Simulation summary

Ba2AgAuIn (space group Pmmn), periodic 2/2 multilayer by r²SCAN -> mean interatomic distance between gold and its 10 nearest neighbouring atoms 3.311 Å
Ga4N2PAs (space group Amm2) by PBEsol -> R at 589 nm 29.27 %, n at 589 nm 3.288, absorption index k at 589 nm 0.454, n at 193 nm 2.044, absorption index k at 193 nm 2.613